Computed values

We ran r2SCAN on Nb11W (space group Immm) and found that its calculated bandgap energy is 0.00 eV.